{"formula": "Cu2CdGeSTe3(010)", "sg": "Cm", "case": "4.2 Å thick film", "xc": "hybrid DFT (HSE06)", "EA [eV]": 3.81}
{"formula": "Mg5Hf3(110)", "sg": "P4/mmm", "case": "4.4 Å thick film", "xc": "PET-OMat-S (machine-learned potential)", "surface energy γ [J m⁻²]": 1.02}